Computed values

When the H_i defect in cubic ordered In0.25Al0.75P (No. 215) (chemically ordered alloy) is calculated with DD-RSH-CAM, the d_min(H–P), q = +1 is 1.43 Å and the d_min(H–Al), q = -1 is 1.90 Å.